First-principles data

[HSE06-D3(BJ)//r2SCAN+rVV10] clean Si(001)-2×1, strained by −3.0% in its plane, reaction Pb (adatom) + Si (top layer) → Pb (top layer) + Si (adatom) (incorporation of an adatom), 2.22 nm² cell (remark: not checked against measurements): incorporation energy (negative if favourable) = 0.41 eV
[HSE06-D3(BJ)//r2SCAN+rVV10] clean InAs(110), reaction Be (adatom) + In (top layer) → Be (top layer) + In (adatom) (incorporation of an adatom), 1.57 nm² cell (remark: not checked against measurements): incorporation energy (negative if favourable) = -1.82 eV